[HISS + one-dimensional multiphonon theory with HSE06 coupling] monoclinic hafnium dioxide, F_O–H_i pair, O site with Hf coordination number 4 and average bond distance 2.20 Å, supercell moment 1 μB for charge -1, 0 μB for charge -2, metastable atomic arrangement for charge -1 (remark: it has rearranged away from the named sites; one charge is never the lowest (negative U); such values missed their lab check badly, and real capture can be far faster): direct multiphonon-emission cross section for conduction-band electron capture at 300 K, q = -1 = 2.4e-16 cm²
[RPBE-D3//r2SCAN+rVV10] HNMe2 adsorbed on bare Cu2O(111), undissociated, 0.81 molecules/nm²: adsorption energy, negative when adsorption is favourable = -1.88 eV
[rev-vdW-DF2] SiH3N(C(CH3)(NCH3))(CH3) adsorbed on Si-terminated CoSi2(111) (remark: this method missed its lab check on binding energies): Gibbs adsorption energy within the harmonic approximation at 200 °C and 10 Pa = 0.42 eV, Gibbs adsorption energy within the harmonic approximation at 300 °C and 10 Pa = 0.73 eV, Gibbs adsorption energy within the harmonic approximation at 400 °C and 10 Pa = 1.03 eV
[HSE06 (partly with r2SCAN force constants) + T-matrix and Boltzmann transport] aluminum nitride, Ca_Al defect, defects of charge -1 at 1×10²⁰ cm⁻³, no scattering by free electrons or holes, mean over crystal directions (remark: the same calculation in r2SCAN missed its lab check on dopants that give free carriers; the defect's scattering is probably a little low): lattice thermal conductivity reduction at 300 K = 53 %, excess thermal resistivity at 300 K = 3.3 m K/kW
[B2GP-PLYP-D3(BJ)//ωB97X-D3(BJ)] gas-phase dissociative electron attachment e⁻ + SiCl3(Me-amd) → SiCl2(Me-amd)⁻ (rearranged) + Cl, Me-amd: N,N'-dimethylacetamidinato (remark: not checked against measurements): 0 K thermochemical threshold energy = 2.47 eV
[ωB97M-V//ωB97X-D3(BJ)] reaction CHFBr⁺(g) → CHBr⁺(g) + F(g) (remark: not checked against measurements): 0 K dissociation energy = 5.57 eV
[ωB97M-V//PBE0-D3(BJ)] the gas-phase reaction TaF4I → TaF4 + I: bond strength as the dissociation enthalpy at T = 298 K = 245.2 kJ mol⁻¹, G(products) − G(reactants) at 298 K and 1 bar = 206 kJ mol⁻¹, G(products) − G(reactants) at 500 K and 1 bar = 178 kJ mol⁻¹, G(products) − G(reactants) at 700 K and 1 bar = 150 kJ mol⁻¹
[HSE06 hybrid DFT] interstitial H near the a-HfO2/a-InGaZnO4 interface, 5.8 Å inside a-InGaZnO4 from interface 2, O coordination number 1 (q = +1) and 1 (q = -1) (remark: one site in one model): net spin magnetic moment in charge state +1 = 0.00 μ_B, nearest-neighbour distance of the H atom (H–O), q = +1 = 0.974 Å, IAO atomic charge of H for the defect in charge state +1 = 0.37 e
[rev-vdW-DF2] Al(NMe2)3 adsorbed on bare Ru(0001), undissociated, 0.99 molecules/nm² (remark: the same calculation in r2SCAN+rVV10 missed its lab check; counts from the monomer, though the vapour can be largely dimers): adsorption energy, negative when adsorption is favourable = -3.27 eV
[DFT (PBEsol)] Si(001)-(2×1) surface terminated with hydrogen except at the reaction site, band of the Si-H stretch of SiH bonded to two Si (one mode per cell) at the reacting site after the step Cl* + H* → HCl(g) (with both atoms from the first of two neighbouring top atoms that aren't dimerised (SiH-Cl and SiH-H); each site atom also has an outer H), in-plane cell area of 2.4 nm² (remark: not checked against measurements; the product may have lower forms; rough, from few k-points): integrated IR absorption intensity per cell, summed over both in-plane polarisations = 8.8 km/mol
[scalar-relativistic LDA] pair of neutral Mn and Br atoms in vacuum, lowest electronic state found, relative to the separated-atom limit (remark: not checked against measurements): interatomic potential energy U(r) at r = 0.25 Å = 9123.7 eV, interatomic potential energy U(r) at r = 0.3 Å = 5980.6 eV, interatomic potential energy U(r) at r = 0.35 Å = 4084.2 eV, interatomic potential energy U(r) at r = 0.4 Å = 2769.6 eV, interatomic potential energy U(r) at r = 0.45 Å = 1941.8 eV, interatomic potential energy U(r) at r = 0.5 Å = 1409.0 eV
[RPBE on r2SCAN geometries] (0001)-oriented graphite, one impact of a neutral 14 eV Ar atom, angle to normal: 60°, impact parameters: 1.42 Å and 1.17 Å (two top-layer C atoms), slab temperature: 0 K, time: at max. force on projectile (remark: not checked against measurements; one trajectory, not a mean): potential energy U, with U = 0 for the slab at rest and the projectile infinitely far away = 3.29 eV